Computed values

wurtzite ZnO (P63mc), Zr on Zn's site, charge +2, no free-carrier scattering, 1e20 defects/cm³, averaged over directions by PBEsol (partly with r2SCAN force constants) + T-matrix and Boltzmann transport (remark: the same calculation in r2SCAN missed its lab check on dopants that give free carriers; the defect's scattering is probably a little low; the change in the bonds probably reaches beyond the atoms calculated) → κ_lat at 300 K with the defect modeled as a pure force-constant perturbation 30.3 W/m-K
α-alumina (#167), Nb substituting for Al, defects of charge +2 at 1×10²⁰ cm⁻³, no scattering by free electrons or holes, mean over crystal directions by r2SCAN + T-matrix and Boltzmann transport (remark: this method missed its lab check on dopants that give free carriers; may not be converged in the phonon mesh) → lattice thermal conductivity κL at 300 K in the mass-only approximation for defect scattering 31.9 W/m-K
zinc-blende InP (F-43m), F on P's site, charge +2, F relaxed off the site, no free-carrier scattering, 1e20 defects/cm³ by PBEsol (partly with r2SCAN force constants) + T-matrix and Boltzmann transport (remark: the same calculation in r2SCAN missed its lab check on dopants that give free carriers; the defect's scattering is probably a little low; rough, as an atom is too loosely held to be harmonic) → κ_lat at 300 K with the defect modeled as a pure force-constant perturbation 11.2 W/m-K
3C-SiC (F-43m), Bi on Si's site, charge +1, no free-carrier scattering, 1e20 defects/cm³ by r2SCAN + T-matrix and Boltzmann transport (remark: this method missed its lab check on dopants that give free carriers) → lattice thermal conductivity κL at 300 K in the mass-only approximation for defect scattering 170 W/m-K
diamond (carbon), O substitutional, neutral defect with 2 unpaired electrons by PBEsol (partly with r2SCAN force constants) + T-matrix and Boltzmann transport (remark: the same calculation in r2SCAN missed its lab check; leaves out scattering by the defect's spin or reorientation; from a small supercell, whose images affect the defect strongly) → 300 K lattice thermal conductivity at a defect density of 1E17 cm-3 2300 W/m-K, lattice thermal conductivity κL (300 K, 1e18 defects/cm³) 2210 W/m-K, κL at 300 K with 1 × 10¹⁹ defects/cm³ 1690 W/m-K, phonon thermal conductivity at 300 K and a defect density of 1 × 10²⁰ cm⁻³ 808 W/m-K, phononic thermal conductivity at 300 K with 1 × 10²¹ defects per cubic centimetre 314 W/m-K
zinc-blende GaAs (F-43m), H on As's site, charge -2, H relaxed off the site, like an interstitial beside a vacancy, no free-carrier scattering, 1e20 defects/cm³ by HSE06 (partly with r2SCAN force constants) + T-matrix and Boltzmann transport (remark: the same calculation in r2SCAN missed its lab check on dopants that give free carriers; the defect's scattering is probably a little low; may not be converged in the phonon mesh; from a small supercell, whose images affect the defect strongly; rough, as an atom is too loosely held to be harmonic) → phonon thermal conductivity kph at 300 K for a Casimir length of 20 nm 4.38 W/m-K, phonon thermal conductivity kph at 300 K for a Casimir length of 100 nm 6.67 W/m-K, phonon thermal conductivity kph at 300 K for a Casimir length of 1000 nm 8.07 W/m-K
AlN (aluminum nitride), Mo substituting for Al, defects of charge +3 at 1×10²⁰ cm⁻³, no scattering by free electrons or holes, mean over crystal directions by HSE06 (partly with r2SCAN force constants) + T-matrix and Boltzmann transport (remark: the same calculation in r2SCAN missed its lab check on dopants that give free carriers; from a small supercell, whose images affect the defect strongly) → lattice thermal conductivity κL at 300 K in the mass-only approximation for defect scattering 157 W/m-K
GaN (gallium nitride), Zr substituting for Ga, defects of charge +1 at 1×10²⁰ cm⁻³, no scattering by free electrons or holes, mean over crystal directions by HSE06 (partly with r2SCAN force constants) + T-matrix and Boltzmann transport (remark: the same calculation in r2SCAN missed its lab check on dopants that give free carriers; the defect's scattering is probably a little low; from a small supercell, whose images affect the defect strongly) → phonon thermal conductivity kph at 300 K for a Casimir length of 20 nm 18.4 W/m-K, phonon thermal conductivity kph at 300 K for a Casimir length of 100 nm 45.0 W/m-K, phonon thermal conductivity kph at 300 K for a Casimir length of 1000 nm 90.7 W/m-K
cubic boron nitride, Zr substituting for B, 1×10²⁰ cm⁻³ of defects in the +1 charge state, neglecting phonon-carrier scattering by PBEsol (partly with r2SCAN force constants) + T-matrix and Boltzmann transport (remark: the same calculation in r2SCAN missed its lab check on dopants that give free carriers; the defect's scattering is probably a little low; from a small supercell, whose images affect the defect strongly) → phonon thermal conductivity kph at 300 K for a Casimir length of 20 nm 55.8 W/m-K, phonon thermal conductivity kph at 300 K for a Casimir length of 100 nm 130 W/m-K, phonon thermal conductivity kph at 300 K for a Casimir length of 1000 nm 205 W/m-K
zinc-blende BP (F-43m), Si on P's site, charge -1, no free-carrier scattering, 1e20 defects/cm³ by r2SCAN + T-matrix and Boltzmann transport (remark: this method missed its lab check on dopants that give free carriers; the change in the bonds probably reaches beyond the atoms calculated) → lattice thermal conductivity κL at 300 K in the mass-only approximation for defect scattering 466 W/m-K, κ_lat at 300 K with the defect modeled as a pure force-constant perturbation 436 W/m-K
zinc-blende AlAs (F-43m), F on As's site, charge +2, F relaxed off the site, no free-carrier scattering, 1e20 defects/cm³ by r2SCAN + T-matrix and Boltzmann transport (remark: this method missed its lab check on dopants that give free carriers; the defect's scattering is probably a little low) → phonon thermal conductivity kph at 300 K for a Casimir length of 20 nm 5.71 W/m-K, phonon thermal conductivity kph at 300 K for a Casimir length of 100 nm 10.2 W/m-K, phonon thermal conductivity kph at 300 K for a Casimir length of 1000 nm 16.5 W/m-K
monoclinic zirconia (#14), B substituting for Zr, orientationally averaged, 1×10²⁰ cm⁻³ defects in the -1 charge state, B displaced on relaxation into an interstitial–vacancy-like pair, without phonon–carrier scattering by HSE06 (partly with r2SCAN force constants) + T-matrix and Boltzmann transport (remark: the same calculation in r2SCAN missed its lab check on dopants that give free carriers; the defect's scattering is probably a little low; the host's anharmonic force constants fit less well than usual) → κ_lat at 300 K with the defect modeled as a pure force-constant perturbation 8.46 W/m-K